DFT results

Crystal, System, Functional, Remark, Result
pristine m-ZrO2(-111) after substitution of S for 0.8 O/nm², "reaction O(surface) + H2S(g) → S(surface) + H2O(g), 1.33 nm² supercell", HSE06//r2SCAN+rVV10, not checked against measurements, mean reaction energy (from zero up to this coverage) -0.55 eV
"(0001) surface of β-Si3N4 bearing 6.0 OH and 6.0 NH per nm², after 4.0 OH per nm² were replaced by Cl", "reaction OH(surface) + 1/2 Cl2(g) → Cl(surface) + 1/2 O2(g) + 1/2 H2(g), 1.50 nm² supercell", r2SCAN+rVV10, not checked against measurements; the starting surface has a lower form, mean reaction energy (from zero up to this coverage) 1.78 eV
"hydroxylated monoclinic HfO2(-111), with 2.3 terminal OH and 2.3 bridging OH per nm², after adsorbing 3.1 HCl per nm²", "reaction HCl(g) → HCl(surface, split or whole), 1.31 nm² cell", (RPA+rSE)@PBEsol//r2SCAN+rVV10, "not checked against measurements; a rebuilt layer, which a real surface needn't reach; rSE may overbind here", mean reaction energy (from zero up to this coverage) -1.60 eV
"AlN(0001) with 75% of the surface Al atoms terminated by NH2 and 25% by NH3, after adsorption of 8.0 HF/nm²", "reaction HF(g) → HF(surface, split or whole), 1.00 nm² supercell", RPBE//r2SCAN+rVV10, not checked against measurements; the polar slab has an unscreened field, mean reaction energy (from zero up to this coverage) -1.65 eV; mean reaction energy (from 6.0 per nm² up to this coverage) -1.61 eV
"initially bare rutile TiO2(110), after replacing 2.6 O per nm² by 2 Cl each", "reaction O(surface) + 2 HCl(g) → 2 Cl(surface) + H2O(g), 1.15 nm² cell", r2SCAN+rVV10, "not checked against measurements; a rebuilt layer, which a real surface needn't reach; sensitive to the slab's thickness", mean reaction energy (from zero up to this coverage) -1.11 eV; mean reaction energy (from 1.7 per nm² up to this coverage) -0.77 eV
initially clean W(110) after adsorption of 3.5 Cl atoms per nm², "reaction HCl(g) → Cl(surface) + 1/2 H2(g), 0.85 nm² supercell", rev-vdW-DF2//r2SCAN+rVV10, r2SCAN+rVV10 missed its lab check, mean reaction energy (from zero up to this coverage) -1.97 eV
single-layer MoS2 with 11.5 adsorbed F atoms per nm², "reaction F(g) → F(surface), 1.40 nm² supercell", RPBE//r2SCAN+rVV10, "not checked against measurements; a rebuilt layer, which a real surface needn't reach; its electronic state is in doubt", mean reaction energy (from zero up to this coverage) -2.71 eV
clean amorphous InGaZnO4 surface after O-to-S exchange at 1.7 sites per nm², "reaction O(surface) + 1/2 S2(g) → S(surface) + 1/2 O2(g), 1.16 nm² supercell", rev-vdW-DF2//r2SCAN+rVV10, not checked against measurements; one patch of a glass that a learned potential made, mean reaction energy (from zero up to this coverage) 0.34 eV